## MgPdGa2 (space group Cmcm)
r2SCAN meta-GGA results
bulk modulus B_0: 94 GPa

## C3H4LiN7O (space group #2)
r2SCAN+rVV10 results
bulk modulus B_0: 33 GPa

## Hf2Pd3Ag (space group #99)
r2SCAN meta-GGA results
bulk modulus B_0: 162 GPa

## AlHf4N3 (space group #194)
r2SCAN meta-GGA results
bulk modulus B_0: 205 GPa

## Ca4LaMg5 (space group #123)
r2SCAN meta-GGA results
bulk modulus B_0: 28 GPa

## PtGaO2 (space group #166)
r2SCAN meta-GGA results
bulk modulus B_0: 220 GPa

## C11H12CoN2O4 (space group #2)
r2SCAN+rVV10 results
bulk modulus B_0: 18 GPa

## ordered Cd0.5Zn0.5Se0.5S0.5 (space group #156)
r2SCAN meta-GGA results
bulk modulus B_0: 62 GPa

## ErTl (space group Pm-3m)
r2SCAN meta-GGA results
bulk modulus B_0: 63 GPa

## KCoO2 (space group #122)
r2SCAN+U results
bulk modulus B_0: 62 GPa

## VWP4 (space group Cm)
r2SCAN meta-GGA results
bulk modulus B_0: 170 GPa

## CaAuInAl (space group #38)
r2SCAN meta-GGA results
bulk modulus B_0: 70 GPa

## BiTa3(PO4)6 (space group #146)
r2SCAN meta-GGA results
bulk modulus B_0: 58 GPa

## LaFe2Ga8 (space group Pbam)
r2SCAN meta-GGA results
bulk modulus B_0: 88 GPa

## C7H5Cl2O2Re (space group #11)
r2SCAN+rVV10 results
bulk modulus B_0: 12 GPa

## SrAg2TiF8 (space group P2/m)
r2SCAN meta-GGA results
bulk modulus B_0: 43 GPa

## Ba2VN3 (space group #64)
r2SCAN meta-GGA results
bulk modulus B_0: 80 GPa

## Al2BiSb (space group #122)
r2SCAN+rVV10 results
bulk modulus B_0: 52 GPa

## Zr2Ti3Ni2 (space group C2/m)
r2SCAN meta-GGA results
bulk modulus B_0: 129 GPa

## TiWMn2 (space group Fm-3m)
r2SCAN meta-GGA results
bulk modulus B_0: 259 GPa

## ordered PbZr0.75Ti0.25O3 (space group #1)
r2SCAN meta-GGA results
bulk modulus B_0: 86 GPa

## KScMo2O8 (space group P-3m1)
r2SCAN meta-GGA results
bulk modulus B_0: 36 GPa

## Sc2SbSe (space group #62)
r2SCAN meta-GGA results
bulk modulus B_0: 76 GPa

## MnIn2Zr2S6 (space group C2/m)
r2SCAN meta-GGA results
bulk modulus B_0: 38 GPa